Simulation summary

Compound & Case & Theory & Remark & Result \\
\hline
Ca/Hf co-substituted Al$_{0.75}$Sc$_{0.25}$N in the layered hexagonal phase, kept flat, with cation-site fractions of 4.17% and 4.17%, respectively & zero external stress, random alloy modelled by one Al$_{32}$Sc$_{12}$Hf$_2$Ca$_2$N$_{48}$ SQS & DFT (r2SCAN) & not checked against measurements & energy referenced to the wurtzite polymorph 106.2 meV per formula unit \\
amorphous InGaZnO4 with 6.9 OH per nm² & band of the Ga-O stretch of OH bonded to Ga (the higher in wavenumber of 2 such; one mode per cell) at the reacting site before the step O-HfCl3* + H2O → O-HfCl2(OH)* + HCl (earlier: HfCl4 binds at O-H and loses Cl as HCl), 1.2 nm² cell & rev-vdW-DF2 & such values missed their lab check in r2SCAN+rVV10; one small patch, and a learned potential made the glass; other bonds also changed, which the equation doesn't show & harmonic frequency 647 cm⁻¹ \\